When an O atom (bonded to P, and to Cu of the surface) of intact adsorbed PO(OMe)3 on clean Cu(111) surface (at a coverage of 1.14/nm²) is calculated with r²SCAN+rVV10, the r(O-P) is 1.48 Å, the O–Cu(surf) bond length is 2.08 Å and the height above the topmost non-hydrogen atom of the adsorbate-free surface is 2.2 Å.